Crystal & Symmetry & Functional & Remark & Mixing enthalpy (reference states: In and Ga, both in space group I4/mmm) [meV per atom] \\
\hline
InGa₇ & I4/mmm & LDA & doubtful: it includes the strain energy of another functional's geometry & 25.03 \\